trigonal Ra2Zr6N9 (space group P-31m, #162) by r2SCAN meta-GGA -> theoretical density 7.10 g/cm3, ΔE vs. competing phases 32 meV/atom, cohesive energy 6.33 eV atom⁻¹, DOS at EF 0.12 per eV per atom
tetragonal Ni5ZnIn2N2 (space group I4/mmm, #139) by revTPSS -> theoretical density 8.73 g/cm3, DOS at EF 0.50 per eV per atom
SnGe4 (space group I41/a), (310) surface by r2SCAN+rVV10 -> WF 4.61 eV
GeS2 (space group I-43m), P on S's site by r2SCAN+rVV10, against HSE06's band edges -> donor level below the CBM 2.19 eV, acceptor level above the VBM 2.10 eV, energy separation between the deepest defect level and the nearest band edge 1.62 eV, acceptor-related emission peak energy 1.70 eV, classical capture barrier 1.81 eV
orthorhombic Zn2SiO5 (space group Imm2, #44), (010)-oriented surface by r2SCAN meta-GGA -> surface energy 1.00 J m-2
tetragonal Mo3Ge (space group P4/nmm, #129) by r2SCAN meta-GGA -> net spin moment 0.00 μB/atom
D011 nickel trialuminide by r2SCAN meta-GGA -> theoretical density 4.05 g/cm3, ΔE vs. competing phases -12 meV/atom, cohesive energy 4.27 eV atom⁻¹, DOS at EF 0.26 per eV per atom [measured: density 3.95 g/cm³ (ε)]
orthorhombic RbAuTiO3 (space group Imma, #74) by HSE06 hybrid DFT -> calculated E_gap 4.02 eV
CsInH4 (space group Pnma), (210) surface by r2SCAN meta-GGA -> surface energy 0.10 J m-2
tetragonal Nb8N9 (space group I-4m2, #119) by r2SCAN meta-GGA -> theoretical density 7.96 g/cm3, ΔE vs. competing phases 39 meV/atom, cohesive energy 6.83 eV atom⁻¹, DOS at EF 0.27 per eV per atom
hexagonal Ge2WN4 (space group P63/mmc, #194), (0001)-oriented surface by r2SCAN+rVV10 -> surface energy 0.24 J m-2
Zr2Au3Al4 (space group Cmce) by r2SCAN meta-GGA -> net spin moment 0.00 μB/atom